DFT results

Compound	Space group	System	Functional	Atomic volume [Å³/atom]
Ge2W3	I4/mmm	-	DFT (r2SCAN)	15.4
CoNiO5Sn	P2_1/c	-	r2SCAN+U+rVV10	9.9
CCrMnTi	P4/mmm	-	DFT (PBEsol)	10.8
H2Ni4O5	P-3m1	-	r2SCAN+U+rVV10	8.3
CoMnN2Sr	C2	-	DFT (r2SCAN)	13.8
BaBrMgSb	P4/nmm	-	DFT (r2SCAN)	32.5
CaCoInSiV4	Pmma	non-spin-polarized	DFT (r2SCAN)	16.4
BaFe2GeSe6	P32	-	DFT (r2SCAN)	26.5
Be16C10TaV2	P4/mmm	-	DFT (r2SCAN)	7.4
MgBeMo2N4	P3m1	-	DFT (r2SCAN)	9.7
FeHfMnN3	Imm2	-	DFT (r2SCAN)	10.2
Cu2MoO5	C2/m	-	DFT (r2SCAN)	13.3